Simulation summary

Cl occupying the oxygen site in underdense a-InGaZnO4 (ρ = 5.24 g cm⁻³), on O site, pre-defect bond distances to Ga/In/In = 1.82/2.15/2.19 Å by DFT-HSE06 (remark: a learned potential made the glass; not checked against measurements; one site in one model; includes a lasting rearrangement of the glass) => transition level (-1/+1) below Ec -0.46 eV